Calculated properties

According to GGA-PBEsol, the band of the O-H stretch of OH bonded to Hf (the 2nd highest in wavenumber of 3 such; one mode per cell) at the reacting site after the step O-HfCl(OH)2* + H2O → O-Hf(OH)3* + HCl (earlier: HfCl4 binds at O-H and loses Cl as HCl, then H2O replaces the grafted group's Cl with OH, releasing HCl (twice)) on α-cristobalite SiO2(101) with a single-silanol density of 4.9 nm⁻² (1.6 nm² cell) (remark: not checked against measurements; the product may have lower forms) has an out-of-plane IR intensity per cell of 1.0 km/mol.
At the GGA-PBEsol level, the band of the wag of NH2 bonded to Si (one mode per cell) at the reacting site before the step N-H* + HfCl4 → N-HfCl3* + HCl on a-Si3N4 surface (4.3 NH2 nm⁻², 4.3 NH nm⁻²) (1.2 nm² cell) (remark: not checked against measurements; one small patch, and a learned potential made the glass) shows an out-of-plane IR intensity per cell of 27 km/mol.
At the GGA-PBEsol level, the band of the O-H stretch of hydrogen-bonded OH bonded to two Hf (one mode per cell) at the reacting site after the step O-H* + RuCp2 → O-Ru(C5H5)* + CpH on HfO2(-111) (monoclinic, hydroxylated, terminal OH 2.3/nm², bridging OH 2.3/nm²) (1.3 nm² cell) (remark: not checked against measurements; the product may have lower forms) shows an out-of-plane IR intensity per cell of 28 km/mol.
At the GGA-PBEsol level, the band of the antisymmetric Mo-O stretch of O bonded to Mo (one mode per cell) at the reacting site after the step Si-H* + MoO2Cl2 → Si-MoO2Cl* + HCl on (110) face of silicon with one hydrogen atom chemisorbed on each outermost atom (1.3 nm² cell) (remark: not checked against measurements; another conformer than in r2SCAN+rVV10; a dipole slope is far from the other methods'; the product may have lower forms) shows an out-of-plane IR intensity per cell of 0.0 km/mol.